DFT-PBE predicts that the (001) surface of SnSe2 (space group Fd-3m) (8.3 Å film) has a mean nearest-neighbour distance of 2.684 Å, a film thickness t from the outermost nuclear positions of 6.004 Å and a separation of the closest pair of atoms of 2.637 Å.
PET-OMat-S (machine-learned potential) predicts that Pt2Al9 (space group P2_1/c) has a cell volume per atom of 16.7 Å³/atom.